amorphous 1:3:6 indium-gallium-zinc oxide, O atom (bonded to 1 Ga and 3 Zn; 3.70 Å from the defect) at interstitial H (charge +1; as a hydroxyl; nearest metals Zn at 2.4 Å, Zn at 2.4 Å, Zn at 2.5 Å, In at 2.8 Å and Ga at 2.8 Å) by HSE06 on r²SCAN geometries (remark: such values missed their lab check; a learned potential made the glass; includes a lasting rearrangement of the glass) → electric quadrupole coupling constant C_Q of the O-17 nucleus 2.69 MHz
Ta₄₈C₁₂N₄₀ (amorphous), quenched from the melt, no thermal motion by LDA + Kubo-Greenwood on PBEsol geometries (remark: the same calculation in r2SCAN missed its lab check on glasses; the true value may be far higher, owing to localization; some light atoms bonded to each other; a learned potential made the glass) → residual electrical resistivity ρ_res 285 μΩ-cm
AlNi [Pm3̄m], randomly distributed substitutional Ru on Ni sites, 12% of Ni sites, equivalent to 6.1 per 100 total lattice sites, no thermal vibrations, isotropic average by LDA + Kubo-Greenwood on PBEsol geometries → residual (zero-temperature) resistivity 28.8 μΩ-cm, specific residual resistivity of the defects ρ0/c 4.7 μΩ cm per % of sites
near-interface O vacancy in HfSiO₄/Si(001), 2.7 Å into the amorphous HfSiO4 from interface 1, the upper (001) face of Si against HfSiO4, total charge 0, reaction: the O vacancy + H2 → 2 H on its cations by r²SCAN+rVV10 (remark: one path at one site in one model; not checked against measurements) → forward reaction barrier 0.63 eV